crystal	space group	system	method	remark	result
dissociation of adsorbed BH3 into adsorbed BH2 and H on F-precovered Ru(0001) (11.8 F atoms per nm²)	-	1.02 nm² surface supercell	r2SCAN+rVV10//rev-vdW-DF2	the same calculation in rev-vdW-DF2 missed its lab check on clean surfaces' barriers; the barrier may be too high, as the path starts above the reactants' lowest state	activation barrier from the adsorbed reactant 0.89 eV; reverse activation barrier from the separately adsorbed products 0.31 eV; energy of the transition state less that on the clean surface, both relative to the gas 2.41 eV
α-quartz SiO2(0001) with a geminal silanol density of 9.7 × 10^14 OH/cm²	-	etch step (*O)2Si(OH)2 + COF2(g) → (*O)2SiF(OH) + COF(OH)(g) (COF2 replacing OH), surface unit cell of 1.44 nm²	transition-state theory on r2SCAN+rVV10	this method missed its lab check on barriers	log10 of the rate of crossing the barrier in s⁻¹ (from the gas at 1 Torr, per free site, 25 °C) -11.9; log10 of the rate of crossing the barrier in s⁻¹ (from the gas at 1 Torr, per free site, 250 °C) -6.8; log10 of the rate of crossing the barrier in s⁻¹ (from the gas at 1 Torr, per free site, 600 °C) -3.9; log10 of the rate constant of crossing the barrier in s⁻¹ (from the adsorbed state, 25 °C) -6.4; log10 of the rate constant of crossing the barrier in s⁻¹ (from the adsorbed state, 250 °C) 0.8; log10 of the rate constant of crossing the barrier in s⁻¹ (from the adsorbed state, 600 °C) 4.6
surface reaction AlH3I* + TaI4* ⟶ TaHI4* + AlH2I* on the Al-terminated Al3Ta(110) slab	-	-	harmonic transition-state theory on optB88-vdW//rev-vdW-DF2	the same calculation in rev-vdW-DF2 missed its lab check on barriers	log10 of the forward rate constant in s⁻¹ (200 °C, per site at unit coverages) 4.0; log10 of the forward rate constant in s⁻¹ (300 °C, per site at unit coverages) 5.6; log10 of the forward rate constant in s⁻¹ (400 °C, per site at unit coverages) 6.7; log10 of the backward rate constant in s⁻¹ (300 °C, per site at unit coverages) 5.6
pair of neutral Ti and Zn atoms in vacuum	-	ΔE = E_pair − ΣE_atom, lowest electronic state identified	scalar-relativistic LDA	not checked against measurements	interaction energy (0.5 Å apart) 1143.7 eV; interaction energy (0.6 Å apart) 599.9 eV; interaction energy (0.7 Å apart) 341.8 eV; interaction energy (0.8 Å apart) 208.0 eV; interaction energy (0.9 Å apart) 130.9 eV; interaction energy (1 Å apart) 83.10 eV
HF on β-Si3N4(0001) (6.0 F/nm², 6.0 NH/nm²)	-	molecular adsorption, coverage 0.67 nm⁻²	RPA@PBEsol//r2SCAN+rVV10	not checked against measurements	adsorption energy (negative if bound) -0.23 eV
an isolated pair of neutral N and Hg atoms	-	lowest electronic state found	scalar-relativistic r2SCAN	-	highest occupied orbital energy (0.5 Å apart) -5.78 eV; highest occupied orbital energy (0.6 Å apart) -5.13 eV; highest occupied orbital energy (0.7 Å apart) -4.96 eV; highest occupied orbital energy (0.8 Å apart) -4.91 eV; highest occupied orbital energy (0.9 Å apart) -4.91 eV; highest occupied orbital energy (1 Å apart) -4.95 eV
O–O bond cleavage (O2* → 2 O*) on Rh(111) at a Cp precoverage of 1.3 per nm²	-	1.57 nm² surface supercell	rev-vdW-DF2	-	O-O distance in the transition state (breaking bond) 1.66 Å; magnitude of the transition state's imaginary frequency (rigid slab) 403 cm-1; net Bader charge on the adsorbate in the transition state -0.96 e; zero-point correction to the forward barrier -0.03 eV
pair of neutral Ni and Ge atoms in vacuum	-	ΔE = E_pair − ΣE_atom, lowest electronic state identified	scalar-relativistic LDA	not checked against measurements	interaction energy (2 Å apart) -4.541 eV
zinc(II) selenide	F-43m	phosphorus replacing selenium at the intrinsic stacking fault on the (111) plane, q = -1	HSE06 on r2SCAN geometries	not checked against measurements	segregation energy (on the site nearest the fault plane, negative if bound, from the side of the polar fault on which the guest's energy is lower) 0.024 eV; segregation energy (on the lowest site near the fault, negative if bound, from the side of the polar fault on which the guest's energy is lower) 0.003 eV
InGaZnO4 in the amorphous state	-	O atom (bonded to 1 In and 3 Zn; to 1 Ga and 2 Zn without the defect; 2.50 Å from the defect) at interstitial H (charge -1; as H on metal; nearest metals Ga at 1.6 Å, Zn at 1.8 Å, Zn at 2.9 Å, Ga at 3.1 Å and Zn at 3.5 Å)	r²SCAN	such values missed their lab check; a learned potential made the glass; usually not the lowest form at this charge; includes a lasting rearrangement of the glass; the sign means little, as η is near 1	quadrupole coupling C_Q of ¹⁷O -2.84 MHz; field-gradient asymmetry η 0.94
single Fe adatom on the bare Ti termination of TiN(111)	-	-	transition-state theory on RPBE with rev-vdW-DF2's prefactor	the same calculation in r2SCAN+rVV10 missed its lab check on barriers; functionals disagree on its spin; the slab's magnetism may be an artefact	rate per path of hopping in the easiest direction (25 °C) 1.4e+10 s⁻¹; rate per path of hopping in the easiest direction (100 °C) 3.9e+10 s⁻¹
CH3CHCH2* → CH3CHCH* + H* on the Al-terminated Al3Ti(110) surface	-	-	rev-vdW-DF2	not checked against measurements	reaction energy (each species adsorbed separately) 0.07 eV
tungsten disilicide	I4/mmm	randomly distributed substitutional C on Si sites, Si-site fraction 5%, overall site fraction 3.2/100	GGA-PBEsol	many defects may have changed form on relaxing	density of states at the Fermi level 0.15 states/(eV atom)
gaseous Fe(CO)3(PH3)	-	name: tricarbonyl(phosphine)iron	B2GP-PLYP-D3(BJ)//ωB97X-D3(BJ)	not checked against measurements; the double hybrid and the other functionals disagree; spin-contaminated	anion vertical detachment energy 3.54 eV
amorphous InGaZnO_x (In/Ga/Zn molar ratio 2/3/1)	-	O atom (bonded to 1 In, 1 Ga and 1 Zn at 1.84 to 2.22 Å), melt-quench model no. 1, without defects	r²SCAN	such values missed their lab check; a learned potential made the glass	quadrupole coupling C_Q of ¹⁷O 5.03 MHz; field-gradient asymmetry η 0.52
4-cation-layer rutile (P42/mnm) TiO2(110) slab in vacuum	-	(2×1) surface cell of 38 Å², 4 HF adsorbed per side	r2SCAN+rVV10	not checked against measurements; some molecules are loosely bound and turn easily; sensitive to the arrangement of H	magnitude of the difference between its faces' vacuum levels 0.00 eV; change in ionisation energy from the bare film (from the bulk band edge, mean of both faces) 0.77 eV
c-silicon	-	germanium on a lattice site next to nitrogen on a lattice site, charge 0, spin 1/2, about C3v symmetry, nucleus: Si with 4 Si at 2.34 to 2.36 Å, 3.84 Å from the atom with the most spin, mean of 6 alike	HSE	sensitive to the k-mesh; the isotropic part lacks core polarization	principal ²⁹Si hyperfine value (smallest in size) -3.82 MHz; principal ²⁹Si hyperfine value (middle in size) -4.35 MHz; principal ²⁹Si hyperfine value (largest in size) -4.76 MHz
SiH2Cl2 adsorbed on amorphous Al2O3 with 7.2 OH per nm²	-	coverage 0.90 per nm², intact	RPBE-D3//r2SCAN+rVV10	not checked against measurements; one small patch, and a learned potential made the glass; the surface is metastable, as it has a lower form; a bond of the surface opens	adsorption energy (negative if bound) -0.93 eV
isolated slab with 8 metal-atom layers built from bulk P42/nmc HfO2 in the (112) orientation	-	reference cell for hkl: 3.6 × 3.6 × 5.2 Å, O → NH substitutions per face: 1 per 36 Å²	one-shot HSE06 on r2SCAN+rVV10 orbitals and geometries	not checked against measurements; it may have no barrier to the lower form; sensitive to the arrangement of H; only metastable; the k-mesh can miss a band edge	ionisation energy (mean of both faces) 6.29 eV; electron affinity (mean of both faces) 1.65 eV; calculated band gap (counting any surface states) 4.6 eV
dissociation of adsorbed COOH into adsorbed CO2 and H on O-precovered Mo(110) (10.7 O atoms per nm²)	-	1.12 nm² surface supercell	rev-vdW-DF2	the layer has a lower arrangement that the search missed; the barrier may be far too high, as the path may not begin at the reactant's lowest pose; the layer rearranges into a higher form than its reference, and a lower one may exist	O-H distance in the transition state (breaking bond) 1.32 Å; magnitude of the transition state's imaginary frequency (rigid slab) 1492 cm-1; net Bader charge on the adsorbate in the transition state -1.16 e; zero-point correction to the forward barrier -0.20 eV
gas-phase dissociative electron attachment e⁻ + MeSO3H → CH3SO3⁻ + H	-	parent molecule: methanesulfonic acid	B2GP-PLYP-D3(BJ)//ωB97X-D3(BJ)	not checked against measurements	thermochemical threshold energy at 0 K 0.13 eV
wurtzite AlN co-doped with Zn (8.33% of cation sites) and Hf (8.33% of cation sites)	-	(0001) film, +1% biaxial strain, one Al40Zn4Hf4N48 SQS	r²SCAN	the same calculation in r2SCAN+rVV10 missed its lab check	optical permittivity perpendicular to c 4.61; optical permittivity along c 4.87
reaction Sc(Me-amd)3* → Sc(CH3NC(CH3)NCH2)(Me-amd)2* + H* on Al/Sc-terminated Al3Sc(111)	-	Me-amd: N,N'-dimethylacetamidinate	RPBE//rev-vdW-DF2	the reactant is unbound in this method, so this means little	activation barrier from the adsorbed reactant 1.17 eV
cubic Y2O3	Ia-3	interstitial Ge, in the lowest form on its migration path	r²SCAN	a rival form or path lies close; not checked against measurements	relaxation volume (charge 0) 18.1 Å³